DFT results

monoclinic Rb<sub>2</sub>AgCl<sub>7</sub> (100) surface in C2/m, 10.0 Å thick layer by HSE06 hybrid DFT → surface energy σ 0.13 J/m^2
trigonal AcMoGeO<sub>6</sub> in P312, neutral Ge self-interstitial, 27-atom cell, μ<sub>i</sub> = μ<sub>i</sub>(pure element) by r2SCAN meta-GGA (remark: doubtful: it includes the strain energy of another functional's geometry) → ΔE<sub>f</sub> 2.59 eV
In7Sn3 in P63mc, Hg substituting for In (6-fold site), 1 in 28 by GGA-PBEsol → lattice parameter a 10.23 Å, c-axis lattice parameter 5.869 Å, average nearest-neighbor distance at the 6-coordinate dopant site 2.940 Å, relative variation of the volume per atom -0.423 %
rhombohedral strontium iodide in R-3m, free-standing 2D crystal, 2 ML by rVV10 → average electron effective mass 0.58 mₑ